First-principles data

SevenNet-0 (machine-learned potential) run on CoLiN (Pmn2₁) finished: frequency of the lowest Γ-point optical mode (negative values denote imaginary frequencies) = 114.7 cm⁻¹
OFR2 run on Cu₄Ge₂Ni₅Sb (P3m1) finished: computed energy gap = 0.00 eV